| compound | space group | system | theory | remark | result |
|---|---|---|---|---|---|
| TiCl3(OAc) → TiCl2(OAc) + Cl (gas phase) | - | - | ωB97M-V//ωB97X-D3(BJ) | not checked against measurements | ΔE_diss(0 K) 3.03 eV |
| underdense amorphous InGaZnO4 of density 5.24 g/cm³ | - | Zn atom (with a share of the trapped electrons; neighbours O at 1.94 and 1.99 Å; nearest metal Ga at 2.46 Å; 3.83 Å from the defect) at interstitial H (charge -1; as a hydroxyl; nearest metals Zn at 2.7 Å, In at 2.7 Å, Ga at 3.0 Å, Ga at 3.1 Å and In at 3.2 Å) | HSE06 on r²SCAN geometries | such values missed their lab check; a learned potential made the glass; metals trap two of the electrons, and in HSE06 such forms are almost never as stable as charge +1; includes a lasting rearrangement of the glass | ⁶⁷Zn quadrupolar coupling constant C_Q 42.3 MHz; quadrupolar asymmetry parameter ηQ 0.23 |
| Hf2Si2O5N2 glass | - | reaction Si-N + H2O → Si-OH + H-N of one molecule with one Si-N bond, on average for 3 bonds taken as representative | PBE0-D3(BJ) on r²SCAN+rVV10 geometries | barely checked against measurements; a learned potential made the glass; probably about 0.2 eV too low, to judge by coupled cluster on molecules; the search is unsure in glasses with a metal; many such bonds gave no path; at some sites the attacked bond doesn't fully break; at some sites a higher saddle may lie on the way | energy of the transition state with respect to the separated reactants (free molecule and glass) 1.68 eV |
| Si | Fd-3m | under equibiaxial tensile strain in the (100) plane, relaxed along the normal | RPBE | not checked against measurements | ideal biaxial tensile strength σid (first peak in true stress) 14.5 GPa; nominal equibiaxial strain at the stress maximum 16 % |
| polar orthorhombic (Pca21) ZrO2 with Gd on 6.25% of the cation sites and compensating vacancies on 1.56% of the O sites | - | (001) film at 0% biaxial strain, one quasi-random Zr30Gd2O63 cell, uniform polarization reversal with oxygen crossing the cation planes, through Pbcm | r²SCAN+rVV10 | this method missed its lab check; real films switch at far lower fields | intrinsic coercive field from the maximum slope of the switching path, forward 15.7 MV/cm; backward-switching intrinsic Ec, from the steepest gradient of the energy–polarization path 14.2 MV/cm |
| interstitial Ir in amorphous Si3N4 | - | mean of per-cell minimum-energy sites | PBEsol on r²SCAN geometries | not checked against measurements; a learned potential made the glass; the guest binds to a flaw of the glass in some cells; this method may prefer other sites | trap level Et − Ev (2+/1+) 0.10 eV; trap level Et − Ev (1+/1−) 1.05 eV |
| splitting of chemisorbed or physisorbed CH2NH into CH2* + NH* on aluminum-terminated θ-CuAl2(001) | - | - | harmonic transition-state theory on rev-vdW-DF2 | this method missed its lab check on barriers | log10(k1/s⁻¹), forward step, T = 200 °C -0.4; log10(k1/s⁻¹), forward step, T = 300 °C 2.1; log10(k1/s⁻¹), forward step, T = 400 °C 3.9; log10 of the site-normalized backward rate constant in s⁻¹ at unit coverages, 300 °C -7.3; base-10 logarithm of the reactive sticking coefficient at 300 °C 0.0 |
| amorphous SiO2 with 4.1×10¹⁴ OH/cm² | - | reaction O-[C4H12NSi]* + Ti(NMe2)4 → O-Ti(NMe2)3* + [C4H12NSi]NMe2 (Ti(NMe2)4 = tetrakis(dimethylamido)titanium) at a full inhibitor layer of bis(dimethylamino)dimethylsilane (bound by SiMe2(NMe2)2 + H* → SiC4H12N* + C2H7N; 2.1 per nm²), less one molecule per cell,, 1.45 nm² supercell | r²SCAN+rVV10 | an unconfirmed saddle; one patch of a glass that a learned potential made; the reference layer relaxed to a lower form; the slab has a lower form | r‡(Si–N) for the reacting atoms 2.22 Å; r‡(Ti–O) for the reacting atoms 2.89 Å; r‡(Si–O) for the reacting atoms 1.71 Å; r‡(Ti–N) for the reacting atoms 2.10 Å |
| bare Ru(0001) versus methylated amorphous SiO2 (a model of SiOCH), with 2.8 Si-CH3 and 1.4 OH per nm² | - | initial uptake of tricarbonyl(trimethylenemethane)ruthenium after the inhibitor benzaldehyde (100 Pa; a layer with a one-molecule gap in each cell wherever it stays), precursor at 10 Pa | transition-state theory on r²SCAN+rVV10 (no better than guessing on published processes) | this method missed its lab check on sticking probabilities; first steps on ideal surfaces, not a film's selectivity; one patch of a glass that a learned potential made; the limits are for a further step that takes 1 s or no time; the slab may have a lower form; this approach missed its lab check on selectivity; uptake on Ru(0001) may be too high; uptake on SiOCH is rough | lower limit of the common logarithm of the Ru(0001)-to-SiOCH uptake-rate ratio at 250 °C 8.1; lower limit of the common logarithm of the Ru(0001)-to-SiOCH uptake-rate ratio at 350 °C 6.7; upper end of the range of log10(rate on Ru(0001) / rate on SiOCH) for uptake at 250 °C 9.5; upper end of the range of log10(rate on Ru(0001) / rate on SiOCH) for uptake at 350 °C 10.0 |
| Ga substituting for one Si atom in the top layer of the Co/Si-terminated CoSi(100) surface | - | - | rev-vdW-DF2 | this method missed its lab check on pure metals; the clean slab may be magnetic | substitution energy of Ga for Si (Ga referenced to gas-phase GaH3 minus 3/2 H2, Si to solid Si) -1.18 eV |
| NH2(ads) → NH(ads) + H(ads) on Al-terminated Al3Ta(110) | - | - | harmonic transition-state theory on RPBE//rev-vdW-DF2 | - | log10(k1/s⁻¹), forward step, T = 200 °C -1.3; log10(k1/s⁻¹), forward step, T = 300 °C 1.2; log10(k1/s⁻¹), forward step, T = 400 °C 3.0; log10 of the site-normalized backward rate constant in s⁻¹ at unit coverages, 300 °C 5.0 |
| Be–Hg pair (neutral atoms, isolated) | - | lowest-energy state found, with respect to the isolated atoms | scalar-relativistic r²SCAN | not checked against measurements | pair interaction energy at an interatomic distance of 1 Å 47.39 eV; pair interaction energy at an interatomic distance of 1.1 Å 31.06 eV; pair interaction energy at an interatomic distance of 1.2 Å 20.70 eV; pair interaction energy at an interatomic distance of 1.3 Å 13.94 eV; pair interaction energy at an interatomic distance of 1.4 Å 9.440 eV; pair interaction energy at an interatomic distance of 1.5 Å 6.419 eV |
| Si on Ta's site in amorphous Cu50Ta50 | - | mean over sites | PBEsol on r²SCAN geometries | not checked against measurements; a learned potential made the glass; only 2 sites gave a value | substitution energy relative to bulk Si and bulk Ta -0.70 eV |
| N-site-doped GaN (P63mc, [Si]/([Si]+[N]) = 6.25%, N_Si = 2.7×10²¹ cm⁻³) | - | neutral dopants on a regular lattice, r2SCAN cell of the dopant-free crystal, SOC off | HSE06 on r²SCAN geometries | not checked against measurements | total spin moment per impurity 0.78 μB; Si local moment 0.17 μB; moment carried by the atoms neighbouring silicon 0.14 μB |
| S–Au pair (neutral atoms, isolated) | - | lowest-energy state found, with respect to the isolated atoms | scalar-relativistic r²SCAN | not checked against measurements | pair interaction energy at an interatomic distance of 0.7 Å 589.9 eV; pair interaction energy at an interatomic distance of 0.8 Å 356.9 eV; pair interaction energy at an interatomic distance of 0.9 Å 217.0 eV; pair interaction energy at an interatomic distance of 1 Å 133.0 eV; pair interaction energy at an interatomic distance of 1.1 Å 82.16 eV; pair interaction energy at an interatomic distance of 1.2 Å 50.87 eV |
| stack of SiO2 on Si(001) (model 2) | - | interface-1 | TASK | one small model of the interface; the same calculation in HSE06 missed its lab check | valence band offset, E_VBM(Si) − E_VBM(a-SiO2) 3.48 eV; CB offset for electrons in silicon at the barrier of amorphous SiO2, EC(a-SiO2) − EC(Si) 4.01 eV |
| gas-phase dissociation TiMeF⁺ → TiMe + F⁺ | - | - | ωB97M-V//ωB97X-D3(BJ) | not checked against measurements | fragmentation energy at 0 K 16.63 eV |
| dissociation of RuH(PF3)3⁻ into Ru(PF3)3⁻ and H in the gas phase | - | - | ωB97M-V//ωB97X-D3(BJ) | not checked against measurements | fragmentation energy at 0 K 3.18 eV |
| bare (111)-oriented iridium surface | - | F atom (bonded to Ti; one of 2 alike) of intact adsorbed TiF4, adsorbed at a surface density of 0.98 × 10¹⁴ per cm² | r²SCAN on r²SCAN+rVV10 geometries | - | F Bader charge (ground state) -0.62 e; Bader charge of F with the core hole (hole charge included) 0.03 e; number of electrons gained by the adsorbate on core-hole formation from Bader analysis, which overestimates the charge transfer 0.58 |
| cubic In2O3 | - | Br-for-O substitution (Br_O), most stable configuration of each charge state | HSE06 hybrid DFT | not checked against measurements | relaxation volume for q = +3, EF at the VBM 20.8 Å³; relaxation volume in charge state +3 with the Fermi level at the conduction band minimum 38.6 Å³; minimum dE_f/dε over defect orientations for biaxial tensile strain in the (001) plane, q = +3, EF at the VBM -280 meV/%; biaxial strain coefficient of the defect formation energy ((001) plane, tensile positive), highest value over all orientations, charge state +3, Fermi energy at the valence-band edge -147 meV/%; strain derivative of the defect formation energy for uniaxial stress along [110] (tensile strain positive), charge state +3, EF at the VBM, minimum over defect orientations -99 meV/%; formation energy change per unit tensile strain under [110] uniaxial stress, highest value over orientations, q = +3, EF at the valence band maximum -24 meV/% |
| V_O + 2 H near the a-Al2O3/a-InGaZn4O7 interface | - | 6.4 Å from interface 1 on the amorphous InGaZn4O7 side | HSE06 hybrid DFT | one site in one model; the glass itself may hold the carrier; the passivant doesn't stay bonded at the defect; a nearby site is lower; a lower state of another sort isn't counted; includes a wider rearrangement of the stack; this method missed its lab check | (+4/+2) charge transition level above the VBM of amorphous InGaZn4O7 1.97 eV |
| bare (111) surface of Cu2O | - | ordered monolayer of the phosphonic acid C12H11O3P (R-PO(OH)2 → RPO3H* + H*, R = biphenyl-4-yl, H* on a surface anion), Γ = 3.23 molecules nm⁻², 1/cell | BEEF-vdW on rev-vdW-DF2 geometries | not checked against measurements; a non-stoichiometric surface may be more stable; includes a rearrangement of the surface | per-molecule reaction energy ΔEr (from the uncoated surface and gaseous reactant, ΔEr < 0 favorable) -2.54 eV |
| CuAu-I Ga0.5Al0.5As | - | Ti-for-Ga substitution (Ti_Ga), atomically ordered alloy | DD-RSH-CAM | - | nearest-neighbor Ti-As distance (charge state +1) 2.46 Å; displacement of Ti from the lattice site in charge state +1 0.03 Å; nearest-neighbor Ti-As distance (charge state 0) 2.51 Å; displacement of Ti from the lattice site in charge state 0 0.02 Å; nearest-neighbor Ti-As distance (charge state -1) 2.56 Å; displacement of Ti from the lattice site in charge state -1 0.01 Å |
| the gas-phase reaction Al(vinyl)3 → Al(vinyl)2 + vinyl | - | - | PBE0-D3(BJ) | not checked against measurements | bond dissociation enthalpy at 298 K 368.9 kJ mol⁻¹; entropy of reaction, ΔS_rxn (T = 298 K, P = 1 bar) 180 J/(mol K) |
| gaseous LaCl | - | name: lanthanum monochloride | ωB97M-V//ωB97X-D3(BJ) | not checked against measurements; spin-contaminated | VDE of the anion 0.95 eV |
| Au3Ca5 | I4/mcm | crystal structure from r2SCAN | HSE06 + Boltzmann transport with a constant mean free path | the same calculation in r2SCAN missed its lab check; a component's sign depends on the scattering that is assumed | ordinary Hall coefficient R0 at 295 K in a weak field parallel to a (negative for electron-like carriers) -9.95 ×10⁻¹⁰ m³/C; normal Hall coefficient at 295 K in a weak magnetic field parallel to c (negative for n-type conduction) 0.978 ×10⁻¹⁰ m³/C; orientationally averaged weak-field ordinary Hall coefficient at 295 K -6.31 ×10⁻¹⁰ m³/C |
| AlZr | Cmcm | randomly located zirconium vacancy defects (V_Zr), 12% of Zr sites, equivalent to 6.2 per 100 total lattice sites | r²SCAN on PBEsol geometries | many defects may have changed form on relaxing | DOS at EF 0.69 states/(eV atom) |
| gas-phase reaction In(nPr)Cl2 → InHCl2 + propene | - | - | transition-state theory on CCSD(T)//PBE0-D3(BJ) | not checked against measurements | log10 k_uni (s⁻¹) in the high-pressure limit at 200 °C -8.9; log10 k_uni (s⁻¹) in the high-pressure limit at 300 °C -5.0; log10 k_uni (s⁻¹) in the high-pressure limit at 400 °C -2.3 |
| S_Ru defect 3.0 Å below the Ru(10-10) surface | - | - | r²SCAN+rVV10 on rescaled rev-vdW-DF2 geometries | the same calculation in rev-vdW-DF2 missed its lab check on pure metals | ΔE for host + H2S(g) → host with S replacing one Ru + H2(g) + Ru(s) 2.11 eV; solute segregation energy (zero at the corresponding site 4.6 Å deep, negative where this site is more stable) -0.01 eV |
| Si–Ge bond cleavage in Si(GeH3)(OH)2-GeH3 (a cluster model of SiGe) by HCl in aqueous solution | - | microsolvated by 3 additional H2O, c(preassociated etchant) = 1 mol/L, direct path without an adduct | ωB97M-V/SMD//B3LYP-D4 | this method missed its lab check | electronic energy of the reactant complex relative to the isolated reactants -46.3 kJ mol⁻¹; electronic energy of the first transition state relative to the separated reactants (Si-Cl forms and Si-Ge breaks) 37.9 kJ/mol; ΔE_elec(separated reactants → IM, bond cleaved, new group on the centre) 26.6 kJ mol⁻¹; TS2 electronic energy (2 × H transfer, vs. free reactants) 40.7 kJ mol⁻¹; electronic energy of the post-reactive complex measured from the reactants at infinite separation -101.4 kJ mol⁻¹ |
| non-crystalline Si3N4 with 4.3 surface NH2 and 4.3 surface NH per square nanometer | - | reaction N-H* + PCl3 → N-PCl2* + HCl, 1.16 nm² slab cell, gas phase at 10 Pa | transition-state theory on optB88-vdW//r²SCAN+rVV10 | not checked against measurements; its edge-sharing tetrahedra may be unusually reactive; one patch of a glass that a learned potential made; the adsorbed by-product has given its proton to another atom; the slab has a lower form | Arrhenius activation energy for desorption of the gaseous product at 250 °C 1.14 eV; log10 of the desorption rate constant of the gaseous product in s⁻¹ at 250 °C 5.2 |
| Mo | Im-3m | freestanding 1.82-nm-thick (111)-oriented thin film, 20-atomic-layer-thick film | PBEsol on rescaled r²SCAN geometries | - | DOS at EF 0.547 states/(eV atom) |